[HSE06 hybrid DFT] Si2N2O (space group Cmc21), F on O's site next to a vacancy of N, charge -1, spin 1/2, about C1 symmetry, nucleus: F with 1 Si at 1.68 Å, part of the defect, 1.68 Å from the atom with the most spin: Voronoi spin population of the atom = 0.018 electrons, atomic s spin population ρs (PAW sphere) = 0.001 electrons, site-projected net spin of p character (PAW sphere) = 0.006 electrons
[transition-state theory on CCSD(T)//PBE0-D3(BJ) with Lindemann falloff] gas-phase reaction Pt(CH3)2(cod) → Pt(cyclo[CH2CH2CHCHCH2CHCHCH])(CH3) + CH4, cod: 1,5-cyclooctadiene (remark: the same calculation in ωB97M-V missed its lab check on main-group rates; a bond opens before this saddle, over an unknown barrier): log10 of the upper-bound rate coefficient in s⁻¹ (300 °C, 100 Pa N2 buffer gas) = -6.8
[HSE06 hybrid DFT] ordered Sc0.125Al0.875N (space group Cm, monoclinic), Ni_{i}, an ordered alloy (remark: a lower state may be missing; this method missed its lab check): max. stable charge state q = 2 e
[HSE06 ΔSCF] HfO2 (monoclinic, (001) orientation) on SiO2 (amorphous), O atom (bonded to 1 Si at 1.65 Å and 2 Hf at 2.11 to 2.44 Å; 1.5 Å from the defect's centre; 0.3 Å into the monoclinic HfO2 from the interface) at an O vacancy (charge +2; 1.8 Å into the monoclinic HfO2 from the interface) in a stack (remark: atoms' shifts narrowly missed their lab check; one small model of the interface; atoms move off their sites): O 1s binding energy shift with respect to the same atom without the defect = 1.83 eV
[r2SCAN+rVV10//rev-vdW-DF2] dissociation of adsorbed C2H2 into adsorbed CHC and H on Al/Ni-terminated NiAl(110) with 3.2 preadsorbed I atoms per nm², 0.94 nm² cell (remark: the same calculation in rev-vdW-DF2 missed its lab check on clean surfaces' barriers; the barrier may be too high, as the path starts above the reactants' lowest state): forward activation barrier from the adsorbed reactant = 1.59 eV, reverse barrier referenced to the products adsorbed separately = 1.13 eV, transition-state destabilisation relative to the clean surface, both energies referenced to the gas (positive = less stable) = -0.02 eV
[r2SCAN+rVV10 with PBEsol's Born charges and ε∞] anatase TiO2 with 1 Ce for Ti in 16 formula units, stress-free, space group C2, the ideal anatase cell's axes a ≤ b, single domain at 0 K and fixed strain (remark: this method missed its lab check; seems to include a switch that may be irreversible; the cell is polar, so this may be a frozen ferroelectric's response): effective k value along b over ±1 MV/cm = 80.0, induced dipole moment per unit volume along b at 1 MV/cm (dielectrically stiffer sense) = 5.62 μC/cm², Wst (1 MV/cm, E ∥ b, stiffer sense) = 2.71 J/cm³, field-induced polarization at 1 MV/cm along b in the softer sense = 8.36 μC/cm², charged energy density for a b-axis field of 1 MV/cm with the dielectrically softer polarity = 2.96 J/cm³
[r2SCAN+rVV10] SF4 on the Si(100)-(2×1):Cl surface, one Cl on every dimer atom, coverage 0.85 per nm², reacted: split into SF2 (unbound) and 2 × F (on Si), 2 S-F bonds opened (remark: not checked against measurements; other products may be lower): energy change on reactive adsorption of the gas-phase molecule (negative if exothermic) = -2.54 eV
[LAK] Ni2Ta9S6 (space group P-62m, hexagonal), r2SCAN structure: ballistic-limit conductance per cross-sectional area, current crossing the (0001) plane = 0.228 ×10¹⁵ S/m², ballistic-limit conductance per cross-sectional area, current crossing the (10-10) plane = 0.0675 ×10¹⁵ S/m², ballistic-limit conductance per cross-sectional area, current crossing the (11-20) plane = 0.0683 ×10¹⁵ S/m², ballistic-limit conductance per cross-sectional area, current crossing the (10-11) plane = 0.217 ×10¹⁵ S/m²
[RPBE + transition-state theory with an assumed prefactor] Re2Al (space group I4/mmm, tetragonal), stoichiometric crystal (remark: the same calculation in r2SCAN missed its lab check on diffusion in compounds; the path's top is no true saddle, so the barrier is a little low; a lower path may exist): activation energy for net-transport (non-tracer) diffusion of Re in the basal plane at 300 °C = 4.34 eV, log10[D_Re (cm² s⁻¹)] for net mass transport, not tracer diffusion, at 100 °C, ⊥ c = -59.2, log10[D_Re (cm² s⁻¹)] for net mass transport, not tracer diffusion, at 300 °C, ⊥ c = -38.7, log10[D_Re (cm² s⁻¹)] for net mass transport, not tracer diffusion, at 400 °C, ⊥ c = -33.1
[ωB97M-V without VV10//ωB97X-D3(BJ)] gaseous GaCl3(thf), name: trichloro(tetrahydrofuran)gallium: electric dipole moment = 6.75 D
[r2SCAN+rVV10//rev-vdW-DF2] Al(CH3CH(CH3)O)(N(CH3)2)2 adsorbed on Al-terminated Al3Ti(110) (remark: the same calculation in rev-vdW-DF2 missed its lab check): adsorption energy (negative values indicate binding) = -3.23 eV, formation energy relative to Al(s), CH4(g), H2O(g), NH3(g) and H2(g) = 2.20 eV
[r2SCAN molecular dynamics] rearranged form of amorphous InGaZnO4 with OH, recoil ejection of Ga(OH) from the surface, kick along the outward normal to the group Ga(OH) as a whole, which has 3 Ga-O bonds to the surface and whose Ga lies 2.48 Å below the highest atom, 1.16 nm² cell at 0 K, one trajectory after a recoil of 16.61 eV (remark: may be off, as the trajectory didn't conserve energy well; a learned potential made the glass): Ga(OH) height at 82.23 fs relative to its initial position = 3.53 Å, Ga(OH) height at 100.23 fs relative to its initial position = 4.01 Å, Ga(OH) height at 121.23 fs relative to its initial position = 4.53 Å, Ga(OH) height at 143.43 fs relative to its initial position = 5.00 Å, Ga(OH) height at 172.35 fs relative to its initial position = 5.52 Å, Ga(OH) height at 205.35 fs relative to its initial position = 6.00 Å